Simulation summary

## Ca2LaZn2 (Cmcm)
r²SCAN results
d$_{NN}$(La–Zn): 3.09 Å
d$_{NN}$(Ca–Zn): 3.11 Å

## MgRhSb (F-43m)
r²SCAN results
d$_{NN}$(Mg–Rh): 2.69 Å
d$_{NN}$(Rh–Sb): 2.69 Å

## intermetallic YScFe$_4$ (F$\bar{4}$3m, no. 216)
r²SCAN results
Fe–Fe nearest-neighbor distance: 2.55 Å
d$_{NN}$(Sc–Fe): 2.99 Å
d$_{NN}$(Y–Fe): 2.99 Å

## RbBe$_2$PH$_2$ (Cmcm, no. 63)
r²SCAN results
d$_{NN}$(Be–H): 1.52 Å
d$_{NN}$(Be–P): 2.16 Å
d$_{NN}$(Rb–H): 3.13 Å

## BiHfSbO$_6$ (P$\bar{3}$1c, no. 163)
r²SCAN results
d$_{NN}$(Sb–O): 1.99 Å
d$_{NN}$(Hf–O): 2.09 Å
d$_{NN}$(Bi–O): 2.40 Å

## GaSnBrCl$_2$ (P2$_1$/m, no. 11)
r²SCAN+rVV10 results
d$_{NN}$(Sn–Cl): 2.65 Å
d$_{NN}$(Ga–Cl): 2.66 Å
d$_{NN}$(Sn–Br): 2.89 Å

## cadmium beryllium selenide CdBeSe$_2$ (Pmn2$_1$, no. 31)
r²SCAN results
d$_{NN}$(Be–Se): 2.22 Å
d$_{NN}$(Cd–Se): 2.62 Å

## Mn5Al (C2/m)
r²SCAN results
Mn–Mn nearest-neighbor distance: 2.51 Å
d$_{NN}$(Mn–Al): 2.66 Å

## rubidium lanthanum actinium telluride Rb$_3$LaAc$_2$Te$_6$ (C2/m, no. 12)
r²SCAN+rVV10 results
d$_{NN}$(La–Te): 3.26 Å
d$_{NN}$(Ac–Te): 3.34 Å
d$_{NN}$(Rb–Te): 3.65 Å

## PbGaIBr$_4$ (C2/m, no. 12)
r²SCAN+rVV10 results
d$_{NN}$(Ga–Br): 2.28 Å
d$_{NN}$(Pb–I): 2.99 Å

## Ca6PtP2 (P-62m)
r²SCAN+rVV10 results
d$_{NN}$(Ca–P): 2.90 Å
d$_{NN}$(Ca–Pt): 2.97 Å

## intermetallic V$_3$Pd$_7$ (C2/m, no. 12)
r²SCAN results
d$_{NN}$(V–Pd): 2.69 Å

## Ca2PdIn (P4/mmm)
r²SCAN results
d$_{NN}$(Ca–Pd): 3.06 Å
d$_{NN}$(Ca–In): 3.32 Å

## DyH$_2$I (R$\bar{3}$m, no. 166)
r²SCAN+rVV10 results
d$_{NN}$(Dy–H): 2.21 Å
d$_{NN}$(Dy–I): 3.09 Å

## Ca4SiN4 (P-1)
r²SCAN results
d$_{NN}$(Si–N): 1.77 Å
d$_{NN}$(Ca–N): 2.32 Å

## NaPb$_2$IO$_6$ (Fm$\bar{3}$m, no. 225)
r²SCAN results
d$_{NN}$(I–O): 1.87 Å
d$_{NN}$(Na–O): 2.21 Å
d$_{NN}$(Pb–O): 2.89 Å